Calculated properties

r²SCAN+rVV10 shifted to the HSE06 gap gives orthorhombic CH6ClNO (space group Pbcm) a refractive index at long wavelengths of 1.57, an electronic permittivity of 2.48, a refractive index at 589 nm of 1.59, a birefringence at long wavelengths of 0.021, a birefringence at 589 nm of 0.022 and a Abbe number of 59.
r²SCAN shifted to the HSE06 gap predicts that tetragonal KSrAsO4·8H2O (space group I41md) has a refractive index at long wavelengths of 1.51, an electronic permittivity of 2.28, a refractive index at 589 nm of 1.52, a birefringence at long wavelengths of 0.009, a birefringence at 589 nm of 0.010 and a Abbe number of 69.
r²SCAN+U shifted to the HSE06 gap predicts that monoclinic Ag2Cl9Rb3U (space group C2/m) has a refractive index at long wavelengths of 1.77, an electronic permittivity of 3.14, a refractive index at 589 nm of 1.92, a birefringence at long wavelengths of 0.043, a birefringence at 589 nm of 0.136 and an onset of direct absorption at 1 per μm of 2.19 eV.
r²SCAN shifted to the HSE06 gap gives orthorhombic InO4V (space group Pnc2) a refractive index at long wavelengths of 2.30, an electronic permittivity of 5.27, a refractive index at 589 nm of 2.40, a birefringence at long wavelengths of 0.203, a birefringence at 589 nm of 0.233 and a Abbe number of 16.
r²SCAN shifted to the HSE06 gap + SOC predicts that CsBi3Se5 (space group Pnma) has a refractive index at long wavelengths of 3.69, an electronic permittivity of 13.6, a refractive index at 589 nm of 4.51, a birefringence at long wavelengths of 0.640, a birefringence at 589 nm of 0.573 and an onset of direct absorption at 1 per μm of 1.04 eV.
r²SCAN+rVV10 shifted to the HSE06 gap gives Cd4BeTe5 (space group I-4) a refractive index at long wavelengths of 2.69, an electronic permittivity of 7.23, a refractive index at 589 nm of 3.07, a birefringence at long wavelengths of 0.014, a birefringence at 589 nm of 0.018 and an onset of direct absorption at 1 per μm of 2.02 eV.
r²SCAN+U shifted to the HSE06 gap gives KMgUBr6 (space group P-31c) a refractive index at long wavelengths of 1.76, an electronic permittivity of 3.11, a refractive index at 589 nm of 1.81, a birefringence at long wavelengths of 0.034, a birefringence at 589 nm of 0.043 and a Abbe number of 18.
r²SCAN shifted to the HSE06 gap + SOC predicts that tetragonal BaO7U2 (space group I41/amd) has a refractive index at long wavelengths of 2.03, an electronic permittivity of 4.13, a refractive index at 589 nm of 2.08, a birefringence at long wavelengths of 0.251, a birefringence at 589 nm of 0.269 and a Abbe number of 27.
r²SCAN+rVV10 shifted to the HSE06 gap predicts that Fr2LiSbCl6 (space group Fm-3m) has a refractive index at long wavelengths of 1.94, an electronic permittivity of 3.75, a refractive index at 589 nm of 2.00, a Abbe number of 19, an onset of direct absorption at 1 per μm of 4.14 eV and a calculated onset above band gap of 0.40 eV.
r²SCAN shifted to the HSE06 gap gives trigonal NaGd(SO4)2·H2O (space group P3221) a refractive index at long wavelengths of 1.56, an electronic permittivity of 2.45, a refractive index at 589 nm of 1.57, a birefringence at long wavelengths of 0.030, a birefringence at 589 nm of 0.031 and a Abbe number of 100.
r²SCAN shifted to the HSE06 gap gives monoclinic CK3O8V (space group Cm) a refractive index at long wavelengths of 1.68, an electronic permittivity of 2.82, a refractive index at 589 nm of 1.71, a birefringence at long wavelengths of 0.035, a birefringence at 589 nm of 0.041 and a Abbe number of 33.
r²SCAN shifted to the HSE06 gap predicts that CuMg2GaS4 (space group I-42m) has a refractive index at long wavelengths of 2.22, an electronic permittivity of 4.92, a refractive index at 589 nm of 2.32, a birefringence at long wavelengths of 0.063, a birefringence at 589 nm of 0.086 and a Abbe number of 14.
r²SCAN+U shifted to the HSE06 gap gives monoclinic Cs2F2I4U (space group C2/m) a refractive index at long wavelengths of 1.74, an electronic permittivity of 3.04, a refractive index at 589 nm of 1.78, a birefringence at long wavelengths of 0.117, a birefringence at 589 nm of 0.137 and a Abbe number of 28.
r²SCAN shifted to the HSE06 gap gives Cu2GaAlS4 (space group I-42m) a refractive index at long wavelengths of 2.46, an electronic permittivity of 6.06, a refractive index at 589 nm of 2.64, a birefringence at long wavelengths of 0.076, a birefringence at 589 nm of 0.065 and an onset of direct absorption at 1 per μm of 2.24 eV.
r²SCAN+rVV10 shifted to the HSE06 gap gives orthorhombic CuKLa2Se4 (space group Cmcm) a refractive index at long wavelengths of 2.47, an electronic permittivity of 6.09, a refractive index at 589 nm of 2.69, a birefringence at long wavelengths of 0.123, a birefringence at 589 nm of 0.158 and an onset of direct absorption at 1 per μm of 2.31 eV.
r²SCAN+rVV10 shifted to the HSE06 gap predicts that monoclinic Br8RbTaTl2 (space group P2/m) has a refractive index at long wavelengths of 2.23, an electronic permittivity of 4.97, a refractive index at 589 nm of 2.74, a birefringence at long wavelengths of 0.238, a birefringence at 589 nm of 0.801 and an onset of direct absorption at 1 per μm of 1.77 eV.
In the lab, K2ZrSi3O9·H2O (P212121) shows a refractive index of 1.596 (umbite, single crystal, at 589 nm, least principal value). r²SCAN shifted to the HSE06 gap predicts that orthorhombic K2ZrSi3O9·H2O (space group P212121) has a refractive index at long wavelengths of 1.59, an electronic permittivity of 2.52, a refractive index at 589 nm of 1.60, a birefringence at long wavelengths of 0.015, a birefringence at 589 nm of 0.016 and a Abbe number of 60.
r²SCAN shifted to the HSE06 gap predicts that Ca2SF2 (space group P-3m1) has a refractive index at long wavelengths of 1.80, an electronic permittivity of 3.26, a refractive index at 589 nm of 1.84, a birefringence at long wavelengths of 0.003, a birefringence at 589 nm of 0.002 and a Abbe number of 31.
r²SCAN+rVV10 shifted to the HSE06 gap predicts that trigonal CaCl6NaY (space group P-31c) has a refractive index at long wavelengths of 1.68, an electronic permittivity of 2.83, a refractive index at 589 nm of 1.71, a birefringence at long wavelengths of 0.022, a birefringence at 589 nm of 0.024 and a Abbe number of 43.
r²SCAN shifted to the HSE06 gap gives double perovskite Ba2CaO6Te a refractive index at long wavelengths of 1.88, an electronic permittivity of 3.54, a refractive index at 589 nm of 1.91, a Abbe number of 49, an onset of direct absorption at 1 per μm of 5.91 eV and a calculated onset above band gap of 0.69 eV.
r²SCAN+U shifted to the HSE06 gap gives tetragonal AgCoO4P (space group I-4) a refractive index at long wavelengths of 1.70, an electronic permittivity of 2.87, a refractive index at 589 nm of 1.72, a birefringence at long wavelengths of 0.014, a birefringence at 589 nm of 0.016 and a Abbe number of 43.
r²SCAN+rVV10 shifted to the HSE06 gap predicts that monoclinic AuI4Li (space group P21/c) has a refractive index at long wavelengths of 2.84, an electronic permittivity of 8.07, a refractive index at 589 nm of 3.31, a birefringence at long wavelengths of 0.478, a birefringence at 589 nm of 1.800 and an onset of direct absorption at 1 per μm of 1.35 eV.
r²SCAN shifted to the HSE06 gap gives trigonal AlInO6W (space group P-31c) a refractive index at long wavelengths of 2.13, an electronic permittivity of 4.54, a refractive index at 589 nm of 2.20, a birefringence at long wavelengths of 0.069, a birefringence at 589 nm of 0.069 and a Abbe number of 23.
r²SCAN+rVV10 shifted to the HSE06 gap predicts that KNaGa2Cl8 (space group R-3) has a refractive index at long wavelengths of 1.68, an electronic permittivity of 2.81, a refractive index at 589 nm of 1.70, a birefringence at long wavelengths of 0.011, a birefringence at 589 nm of 0.012 and a Abbe number of 45.